Simulation summary

- K1 Mn1 Te2(114) surface (I-4m2): r2SCAN E_vac − EF 4.44 eV
- LaPd5 (P6/mmm), (11-20) surface: r2SCAN E_vac − EF 4.24 eV
- O2 Pb3 Y2(103) surface (I4/mmm): r2SCAN E_vac − EF 3.61 eV
- Ac3 Ge1 S2(110) surface (I4/mmm): r2SCAN E_vac − EF 2.59 eV
- C1 N2 Pt2 Ti4(0001) surface (P-3m1): r2SCAN E_vac − EF 4.34 eV
- BaLa3GeN2 (Cmcm), (130) surface: r2SCAN E_vac − EF 2.57 eV
- Ir1 Ru1 Y2(211) surface (Fm-3m): r2SCAN E_vac − EF 3.22 eV
- La5ON4 (I4/m), (001) surface: r2SCAN+rVV10 E_vac − EF 1.87 eV
- Fe1 Na1 Pt2(001) surface (Pnma): r2SCAN E_vac − EF 3.77 eV
- Zr2MnIr5B2 (P4/mbm), (110) surface: r2SCAN E_vac − EF 3.99 eV
- B3 Ti2(010) surface (Cmcm): r2SCAN E_vac − EF 3.78 eV
- Cs6Cu3FeTa2Se4S8 (Fddd), (001) surface: r2SCAN E_vac − EF 3.95 eV
- Ac3Pb4 (Cmcm), (001) surface: r2SCAN+rVV10 E_vac − EF 3.50 eV
- L12 LuPd3(110) surface: r2SCAN+rVV10 E_vac − EF 4.24 eV
- N3 Ta1 Ti2(10-18) surface (P6_3/mmc): r2SCAN E_vac − EF 3.55 eV
- WReBe3Si (P63mc), (11-20) surface: r2SCAN E_vac − EF 4.86 eV
- Mg3 Pd4 Si1(104) surface (P4/mmm): r2SCAN E_vac − EF 4.27 eV
- ordered Ta1.5Nb0.5S3(0001) surface (P6_322): r2SCAN+rVV10 E_vac − EF 3.59 eV
- Cu1 Ga1 Sr1(101) surface (Pnma): r2SCAN E_vac − EF 2.25 eV
- In3 Se2(01-18) surface (R-3m): r2SCAN+rVV10 E_vac − EF 4.25 eV
- Ho2Pt (Pnma), (112) surface: r2SCAN E_vac − EF 3.44 eV
- Co5Pt4 (I4/mmm), (301) surface: r2SCAN E_vac − EF 5.09 eV
- Fe5 Nb4 Ni2 Si1(101) surface (C2/m): r2SCAN E_vac − EF 3.95 eV
- Mg1 O1(10-12) surface (P6_3/mmc): r2SCAN E_vac − EF 4.15 eV [experiment: Mg1 O1 (Fm-3m): work function = 4.4 eV]